Computed values

MnZn2WO6 [R3], Cd substituting for Mn, 1 in 4; PBEsol (remark: not the ground state); substitution energy 0.65 eV
Au6Cu3Ga2(100) [P-1], t_film = 9.1 Å; MACE-MPA-0 (machine-learned potential); surface energy 0.75 J/m2
GeSi2 [P2/m], neutral Ge vacancy defect (site 2 of 2), 48-site supercell, μ_Ge at the Ge-rich limit; r²SCAN+rVV10; defect formation energy 3.86 eV
Li2MgIn(110) [Fm-3m], t_film = 14.1 Å; r2SCAN; mean distance to the nearest neighbour 2.877 Å; distance between the film's outermost nuclei 12.60 Å; shortest distance between two atoms 2.841 Å